{"compound": "InGa3Al2P6", "space_group": "C222", "method": "DFT-PBEsol", "static dielectric constant ε_0": 12.1}
{"compound": "Cd2MgZnS2Se2", "space_group": "Pm", "method": "DFT (r2SCAN)", "static dielectric constant ε_0": 8.6}
{"compound": "BeMg3S4", "space_group": "P-43m", "method": "r2SCAN+D4", "static dielectric constant ε_0": 6.8}
{"compound": "Cs2SiCl5Br", "space_group": "I4mm", "method": "DFT-PBEsol", "static dielectric constant ε_0": 5.8}
{"compound": "ordered Mg0.2Zn0.8S0.8Se0.2", "space_group": "R3m", "system": "+3% biaxial strain in the (0001) plane", "method": "DFT (r2SCAN)", "static dielectric constant ε_0": 8.9}
{"compound": "CsRbHOBr", "space_group": "Cm", "method": "DFT-PBEsol", "remark": "doubtful: the cells may differ in a second way, such as a distortion that only some of them made, so their differences needn't come from the stated change", "static dielectric constant ε_0": 9.6}
{"compound": "BeMgCd2Te4", "space_group": "P-42m", "system": "-1.6% biaxial strain in the (001) plane", "method": "DFT-PBEsol", "static dielectric constant ε_0": 10.1}
{"compound": "NaHClBr", "space_group": "Cm", "system": "+1.5% biaxial strain in the (100) plane, other dimensions held", "method": "DFT (r2SCAN)", "static dielectric constant ε_0": 6.6}